DFT results

L21 GaNi2Sc(110) surface, slab thickness = 10.5 Å by PBEsol → near-Fermi-level density of states (DOS, window half-width ≈ 0.2 eV) 0.680 states/eV per atom
SmRh in Pm-3m, (110) surface, 4.8 Å film by PBEsol+SOC → near-Fermi-level density of states (DOS, window half-width ≈ 0.2 eV) 5.069 states/eV per atom, maximum local spin moment 5.364 μB, maximum absolute m_orb over all atomic sites 1.978 μB
SrY3In2 in Pmc21, (110) surface, 9.3 Å film by r2SCAN → near-Fermi-level density of states (DOS, window half-width ≈ 0.2 eV) 0.859 states/eV per atom
ordered Cs0.5Na0.5CdSb in P-3m1 by r2SCAN-L → near-Fermi-level density of states (DOS, window half-width ≈ 0.2 eV) 0.057 states/eV per atom